Calculated properties

| Crystal | Space group | Method | Result |
|---|---|---|---|
| orthorhombic Mo3MnB4 | Pmm2, No. 25 | r2SCAN | interband ε2 (3 eV) 15; interband ε2 (5 eV) 15 |
| orthorhombic Mg5Pd6Zn | Immm, No. 71 | r2SCAN | interband ε2 (0.5 eV) 45; interband ε2 (0.75 eV) 15; interband ε2 (1 eV) 8.5; interband ε2 (1.25 eV) 6.2; interband ε2 (1.5 eV) 5.6; interband ε2 (2 eV) 7.3 |
| tetragonal Ca2Cu3AuAs4 | P-4m2, No. 115 | r2SCAN | interband ε2 (3 eV) 12; interband ε2 (5 eV) 7.7 |
| SrAl4 | I4/mmm | r2SCAN | interband ε2 (0.5 eV) 23; interband ε2 (0.75 eV) 19; interband ε2 (1 eV) 20; interband ε2 (1.25 eV) 20; interband ε2 (1.5 eV) 23; interband ε2 (2 eV) 32 |